formula; symmetry; theory; result; experiment
K2AuPuO6; I4/mmm; r²SCAN; absolute value of the spin moment μS at the Pu site (SOC included) 0.92 μB; -
VFe2Zn; Fm-3m; r²SCAN; cell volume per atom 13 A^3/atom; -
Tl3AcOs2O9; P-3m1; r²SCAN; "main component Vzz of the EFG tensor at Ac -40.8 ×10²¹ V/m²; Ac quadrupolar asymmetry parameter ηQ 0.13"; -
ScMn2Pd8; C2/m; r²SCAN; "main component Vzz of the EFG tensor at Sc 0.34 ×10²¹ V/m²; Sc quadrupolar asymmetry parameter ηQ 0.63; Sc NQCC (absolute value) 1.82 MHz; highest Sc NQR frequency 0.375 MHz; main component Vzz of the EFG tensor at Mn -1.44 ×10²¹ V/m²; Mn quadrupolar asymmetry parameter ηQ 0.26"; -
Cs2PbCo3F12; P-1; r2SCAN+U; "5p-projected electron count per Cs site in the occupied bands 6.0; barycentre of the filled part of the Cs 5p band referenced to the valence band edge Ev -6.75 eV; 6s-projected electron count per Pb site in the occupied bands 1.9; barycentre of the filled part of the Pb 6s band referenced to the valence band edge Ev -5.65 eV; 6p-projected electron count per Pb site in the occupied bands 0.6; barycentre of the filled part of the Pb 6p band referenced to the valence band edge Ev -4.65 eV"; -
AgTi2(AsO4)3; R-3c; r2SCAN shifted to the HSE06 gap; "E_onset (direct absorption, α = 1/μm) 3.62 eV; computed offset of the absorption onset above the band gap 0.06 eV; E_onset (direct absorption, α = 10/μm) 4.37 eV; optical absorption coefficient for vertical transitions at a wavelength of 589 nm 0.00 per μm; ideal solar cell efficiency η (thickness L = 0.5 μm, direct absorption) 0.8 %"; -
Na4Ge2Te5; P-1; r2SCAN+rVV10 shifted to the HSE06 gap; "static refractive index n(0) 2.65; ε_inf 7.03; index of refraction at 589 nm 3.31; double refraction at long wavelengths 0.323; birefringence Δn at 589 nm 0.567; E_onset (direct absorption, α = 1/μm) 1.98 eV"; -
Na2PdCl5; Cmcm; r2SCAN+rVV10; DOS at the Fermi level 0.076 per eV per atom; -
V2Se3; P-1; r²SCAN; net magnetization 0.46 T; -
Ga2O3; Pbcn; r2SCAN shifted to the HSE06 gap; "a-axis refractive index at 589 nm 1.99; refractive index along the b axis at 589 nm 2.00; nc(589 nm) 2.00"; Ga2O3 (C2/m): refractive index 1.92 (at 589 nm)
Hf2NbTe; P4/mmm; r²SCAN; "main component Vzz of the EFG tensor at Hf -12.0 ×10²¹ V/m²; Hf quadrupolar asymmetry parameter ηQ 0.00; Hf NQCC (absolute value) 976 MHz; highest Hf NQR frequency 209 MHz; main component Vzz of the EFG tensor at Nb 17.0 ×10²¹ V/m²; Nb quadrupolar asymmetry parameter ηQ 0.00"; -
NbRuGe; Pnma; r²SCAN; computed band gap 0.0 eV; -